Simulation summary

Within rev-vdW-DF2, Rh(CH₂CHCH₂)₃ adsorbed on Rh(211) already carrying 7.9 NH adsorbates per square nanometre (1.78 nm² cell) (remark: this method missed its lab check on clean surfaces; an adsorbed state may be short-lived) is found to have an adsorption energy (negative if bound) of -1.71 eV.

Within HSE06, Pt on Si's site with added H near the interface of Si3N4 on Si(001) (3.9 Å into the Si from interface 1) (remark: one site in one model; one charge is only metastable; not checked against measurements) is found to have a transition level above valence band of Si (-1/-2) of 1.34 eV.

A substitutional Co impurity at the Ga site (CoGa) in AlGa₇As₈ (F4̄3m, #216) (an ordered alloy, on the 4a site with 4 As neighbours at a mean 2.46 Å) was studied in HSE06 (remark: spin-orbit coupling matters here, and is left out; may be too deep; less sure for a partly filled d or f shell; this method missed its lab check), where its transition level above valence band (0/-1) equals 0.20 eV and its transition level below conduction band (0/-1) equals 1.29 eV.

Within r²SCAN, the Ti–La complex (TiHf–LaHf) in zircon-type HfSiO₄ (in its lowest form at each charge) (remark: not checked against measurements) is found to have a transition level above valence band (0/-1) of 0.27 eV, a pressure coefficient of the transition level's height above the valence band (0/-1) of 1 meV/GPa and a pressure coefficient of the transition level's depth below the conduction band (0/-1) of 24 meV/GPa.

an As dangling bond (back-bonds to one As, one Ga and one In) near Al₂O₃ on In₀.₅Ga₀.₅As(001) with an As-terminated surface (1.4 Å into the In0.5Ga0.5As from interface 2, the lower As-terminated (001) face of In0.5Ga0.5As against Al2O3, total charge 0, reaction: among the atoms of As-Cl + H2O, a step that breaks As-Cl, Al-O, Al-O and O-H and forms As-O, O-H, O-Al, Al-Cl and Al-O) was studied in RPBE (remark: one path at one site in one model; an end point may not be fully relaxed; not checked against measurements), where its energy of the final state relative to the neutral passivated site alone and H2O in the gas equals 1.48 eV.

perovskite-phase BaTiO₃ with La occupying 1 of the Ba sites and Ga occupying 1 of the Ti sites in 8 formula units (one quasi-random cell, stress-free) was studied in r2SCAN+rVV10 (remark: not checked against measurements), where its energy relative to 0.875 perovskite BaTiO3 + 0.125 perovskite LaGaO3 equals 21.8 meV per formula unit.

Within HSE06 on r2SCAN+rVV10 geometries, monolayer HfOCl₂ (NbOI₂ type) (relaxed from a polar start) (remark: not checked against measurements; it has no polar well; another form is lower than the polar one) is found to have a calculated band gap of 4.08 eV.

A Ga atom (with a share of the trapped electrons; neighbours O at 1.86, 1.93 and 1.93 Å; nearest metal Ga at 2.55 Å; 1.32 Å from the defect) at an O vacancy (charge 0; the missing O was bonded to 2 Ga and 1 Zn; nearest metals Ga at 1.3 Å, Ga at 1.5 Å, Zn at 3.1 Å, Ga at 3.9 Å and In at 3.9 Å) in a-InGaZnO₄ at a low density of 5.24 g/cm³ was studied in HSE06 ΔSCF on r2SCAN geometries (remark: not checked against measurements; a learned potential made the glass), where its core-level Ga 2p binding-energy shift (relative to its element's mean in the defect-free film) equals -0.45 eV.

Au at an interstitial site (Auᵢ) in Zn₃MgSe₄ (P4̄3m, #215) (an ordered alloy, with the pure elements as reservoirs) was studied in HSE06 (remark: a lower state may be missing; not checked against measurements), where its formation energy with Fermi level in mid gap equals 1.84 eV, its most stable charge with Fermi level in mid gap equals 1 e, its formation energy with Fermi level at valence band top (charge +1) equals 0.52 eV and its formation energy with Fermi level at valence band top (charge -1) equals 5.55 eV.

Within r2SCAN on PBEsol geometries, randomly distributed substitutional F on Ni sites in AlNi (Pm3̄m, #221) (2.8 per 100 lattice sites, or 6% of the Ni sites) (remark: many defects may have changed form on relaxing) is found to have a density of states at the Fermi level of 0.37 states/(eV atom).

Within r²SCAN, In on Si's site in NiSi2 (Fm-3m) (remark: not checked against measurements) is found to have a solution energy (against bulk In and bulk Si) of 0.79 eV.

Within harmonic transition-state theory on r2SCAN+rVV10//rev-vdW-DF2, the reaction MoH2(NH3)Cp2* → MoH(NH3)Cp2* + H* on Mo/N-terminated β-Mo2N(001) (remark: the same calculation in rev-vdW-DF2 missed its lab check on barriers; an adsorbate's ring lies on the surface, and has nearly left its metal; the barrier may be far too high, as the path may not begin at the reactant's lowest pose) is found to have a log10 of the forward rate constant in s⁻¹ (200 °C) of 4.7, a log10 of the forward rate constant in s⁻¹ (300 °C) of 6.4, a log10 of the forward rate constant in s⁻¹ (400 °C) of 7.6 and a log10 of the backward rate constant in s⁻¹ (300 °C, per site at unit coverages) of 7.3.

Within RPBE//r2SCAN+rVV10, the reaction Co* + 2 Cl* + 2 Hhfac(g) → Co(hfac)2(g) + 2 HCl(g) at the added Co atom (originally bonded to 4 Cl) on CoCl₂(101̄4) slab with one more CoCl₂ unit (1.49 nm² cell) (remark: r2SCAN+rVV10 missed its lab check on which materials etch; another spin state is close in energy; its electronic state is in doubt) is found to have an overall reaction energy per atom removed of 0.04 eV.

initially bare (110)-oriented rutile SnO₂ after a surface uptake of 0.8 × 10¹⁴ HF/cm² (1.29 nm² cell) was studied in HSE06//r2SCAN+rVV10 (remark: sensitive to the slab's thickness), where its highest occupied level of the slab's upper half (relative to vacuum) equals -8.71 eV and its lowest unoccupied level of the slab's upper half (relative to vacuum) equals -6.23 eV.

An In atom (bonded to 6 O; 2.95 Å from the defect) at interstitial H (charge -1; as H on metal; nearest metals Ga at 1.6 Å, In at 2.1 Å, Ga at 2.8 Å, Ga at 2.8 Å and Ga at 2.8 Å) in a-In-Ga-O (cation ratio In:Ga = 1:2) was studied in r²SCAN (remark: not checked against measurements; a learned potential made the glass; usually not the lowest form at this charge; without the cell's charged background, about 0.2 eV higher per unit of positive charge; with the core hole its sign may differ), where its initial-state In 1s binding-energy shift (relative to its element's mean in the defect-free film) equals 0.45 eV and its initial-state In 1s binding-energy shift (relative to the same atom without the defect) equals -0.08 eV.

Within HSE06, a substitutional Ir impurity at the Ti site (IrTi) in rutile TiO₂ (net spin 1 μB at charge 0 and 0 μB at charge -1) (remark: depends on the cell's size; such values missed their lab check) is found to have a relaxation energy (charge 0, from the geometry of charge -1) of 0.67 eV, a Huang Rhys factor (charge 0, from the geometry of charge -1) of 20, an effective phonon energy (charge 0, along the 0/-1 configuration coordinate) of 24 meV, a relaxation energy (charge -1, from the geometry of charge 0) of 0.67 eV, a Huang Rhys factor (charge -1, from the geometry of charge 0) of 20 and an effective phonon energy (charge -1, along the 0/-1 configuration coordinate) of 24 meV.

Within r²SCAN, an added silver atom in borosilicate glass with B:Si = 4:15 (charge 0, mean over cells) (remark: the glass is a bond-switching model) is found to have a Bader charge of Ag (at the start of migration) of 0.09 e, a net spin moment (at the start of migration) of 1 μB, a distance from Ag to its nearest atom (at the start of migration) of 3.26 Å and a strain energy of the glass (at the start of migration) of 0.01 eV.

Within r2SCAN+rVV10, the reaction O-H* + O-Zr(NEtMe)3* → (O)2Zr(NEtMe)2* + HNEtMe (later ligand exchange; following O-H* + Zr(NEtMe)4 → O-Zr(NEtMe)3* + HNEtMe; the grafted Zr is bonded to one O and two OH of the surface) on hydroxylated α-Al₂O₃(0001), with 15.3 bridging OH per nm² (1.37 nm² cell) (remark: this method missed its lab check on barriers; the path ends above the lowest product, and the step's own rise may be far lower) is found to have an overall barrier (largest rise from any state to a later one, desorption included) of 0.99 eV.

A Si atom (bonded to O and 3 C) of intact adsorbed SiMe3(OH) on bare Cu(111) (coverage 1.14 per nm²) was studied in r2SCAN ΔSCF on r2SCAN+rVV10 geometries (remark: its lab check passed, but had no case like this; the hole is probably overscreened in this small cell), where its core-level Si 2p3/2 binding energy (from the Fermi level, calibrated to one measured line) equals 101.35 eV.

The K–C complex (Kᵢ–C_O) in alpha-quartz SiO₂ (net spin 1 μB at charge 0 and 0 μB at charge -1) was studied in DD-r2SCAN, where its transition level above valence band (0/-1) equals 6.06 eV and its transition level below conduction band (0/-1) equals 4.52 eV.

A Zn atom (bonded to 4 O and 1 H; to 4 O without the defect; 1.75 Å from the defect) at an O vacancy with one H 2.8 Å away (charge -1; as H on metal; the missing O was bonded to 3 In; the metals nearest to the vacant site are In at 1.9 Å, In at 2.0 Å, In at 2.5 Å, In at 3.1 Å and In at 3.2 Å) in amorphous In-Ga-Zn oxide (In:Ga:Zn = 4:2:3) was studied in LAK on r2SCAN geometries (remark: such values missed their lab check; a learned potential made the glass; metals trap two of the electrons, and in HSE06 such forms are almost never as stable as charge +1), where its quadrupole coupling C_Q of ⁶⁷Zn equals 20.7 MHz.

The substitutional-interstitial Ta-C pair (Ta on the Mo site) in Mo (Im3̄m, #229) (108-site supercell) was studied in r²SCAN, where its Ta-C distance (in the most stable configuration found) equals 2.22 Å.

Within PBEsol, N impurity at the bcc W Σ5 (310)[001] symmetric tilt GB (1.26 solute atoms per nm²) (remark: the same calculation in r2SCAN missed its lab check) is found to have a segregation energy from its most stable site in bulk W (negative if bound) (most stable site) of -2.38 eV.

Within PBEsol on rescaled r2SCAN geometries, an isolated [0001] wire in vacuum, 1.19 nm in diameter, of Al₃Ni₂ (P3̄m1, #164) (40 atoms per repeat, as Al24Ni16, 300 K, current along the wire) (remark: not checked against measurements) is found to have a ballistic conductance of 9.21 G₀, a ballistic conductance per cross-sectional area of 0.644 ×10¹⁵ S/m², a ratio to the bulk's ballistic conductance per area of 1.39 and a ratio to the bulk's conductivity (at the same constant relaxation time) of 0.869.